{"formula": "Pt4Hf2Mg2SbAs3", "sg": "C2", "xc": "optB88-vdW", "remark": "doubtful: it includes the strain energy of another functional's geometry", "alloy formation enthalpy from the I-42d parent compounds MgHfPt2Sb2 and MgHfPt2As2 [meV atom⁻¹]": 11.47}